B$_2$H$_3$NO$_3$ (P2$_1$, No. 4) by HSE06+D3 -> calculated minimum direct band gap 6.98 eV, ρ 1.80 g/cm^3, formation energy with respect to competing phases 89 meV atom⁻¹